Calculated properties

## CsK₂Np₃S₈ [Pc, monoclinic], Np-237 Mossbauer data
r2SCAN+rVV10 results
mean isomer shift δ with respect to NpAl₂: -7 mm/s

## Rb₂CoNp₃O₁₂ [P1, triclinic], Np-237 Mossbauer data
r2SCAN results
mean isomer shift δ with respect to NpAl₂: -66 mm/s

## Rb4Np3PuO12 [C2/m], 237Np Mössbauer spectrum
r2SCAN results
mean isomer shift δ with respect to NpAl₂: -43 mm/s

## KHg₂Np₃Cl₁₂ [C2/m, monoclinic], Np-237 Mossbauer data
r2SCAN results
mean isomer shift δ with respect to NpAl₂: 8 mm/s

## Cs₂LaNp₃O₁₂ [C2/m, monoclinic], Np-237 Mossbauer data
r2SCAN results
mean isomer shift δ with respect to NpAl₂: -68 mm/s

## K₂RhNp₃O₁₂ [P1, triclinic], Np-237 Mossbauer data
r2SCAN results
mean isomer shift δ with respect to NpAl₂: -58 mm/s

## TlNpWO₆ [Cm, monoclinic], Np-237 Mossbauer data
r2SCAN results
mean isomer shift δ with respect to NpAl₂: -36 mm/s

## K₂Np₂O₇ [Imma, orthorhombic], Np-237 Mossbauer data
r2SCAN results
mean isomer shift δ with respect to NpAl₂: -59 mm/s